Calculated properties

Task: estimate the DD-PBE0 on HSE06 geometries result for the H–vacancy complex (Hᵢ–Vac_Si) in 3C-SiC (3C polytype, charge -1, spin 1, about C3v symmetry, nucleus: C with 1 H at 1.10 Å and 3 Si at 1.86 Å, 3.31 Å from the atom with the most spin).
Answer: isotropic ¹³C hyperfine coupling a -5.05 MHz, axial ¹³C hyperfine coupling b (A∥ = a + 2b) -0.10 MHz and net spin on the atom (in its Voronoi cell) 0.006 electrons

Task: estimate the PBEsol on HSE06 geometries result for O on C's site in C [Fd-3m] (charge -1, spin 1/2, about Cs symmetry, nucleus: C with 4 C at 1.54 to 1.55 Å, 2.51 Å from the atom with the most spin, mean of 2 alike).
Answer: isotropic ¹³C hyperfine coupling a 17.3 MHz, axial ¹³C hyperfine coupling b (A∥ = a + 2b) 1.19 MHz and net spin on the atom (in its Voronoi cell) 0.008 electrons